{"compound": "BaSrTi2O6", "space_group": "Fm-3m", "method": "AM05", "remark": "doubtful: the cell and its end members may not have kept one structure", "ΔH_mix relative to SrTiO3 (Pm-3m) and BaTiO3 (Pm-3m) [meV/atom]": 7.082}
{"compound": "chalcopyrite copper aluminum disulfide", "system": "point defect Ni(Cu), 1 of 8 replaced", "method": "PBE", "unit cell dimension a [Å]": 5.337, "cell length c [Å]": 10.48, "mean dopant–neighbour distance over the 4 closest atoms [Å]": 2.274, "ΔV_atom/V_atom [%]": -0.496}
{"compound": "IrRhAl2", "space_group": "P4/mmm", "system": "(110) surface, 8.4 Å film", "method": "r2SCAN+rVV10", "E_vac − EF [eV]": 5.09}
{"compound": "ordered ZrGe0.5Si0.5O4", "space_group": "I-4", "system": "point defect Y(Zr) (site 1 of 2), 1 of 4 replaced", "method": "PBE", "unit cell dimension a [Å]": 4.881, "cell length c [Å]": 10.79, "mean dopant–neighbour distance over the 8 closest atoms [Å]": 2.337, "ΔV_atom/V_atom [%]": 2.747}